Computed values

According to r²SCAN with HSE06 band edges, a F-on-Te substitution in Li8N2Te in I41md (in the growth that favours it most) has a formation energy with the Fermi level at midgap of 1.21 eV.
At the r²SCAN+rVV10 with HSE06 band edges level, a F-on-S substitution in AlPS4 in P-42c (in the growth that favours it most) shows a formation energy with the Fermi level at midgap of 1.91 eV.
According to r²SCAN, the (101) face of NaTbP2S6 in P-1 (outermost layer 2 S, subsurface S) has an outward relaxation of surface S atoms relative to the slab center of -0.07 Å.
According to r²SCAN with HSE06 band edges, the O vacancy in TlVO(SO4)2 in P212121 (site 4a at 0.05 0.59 0.36) (remark: further charges may be stable) has a (2+/1+) charge transition level above the VBM of 1.64 eV and a (2+/1+) charge transition level below the CBM of 1.08 eV.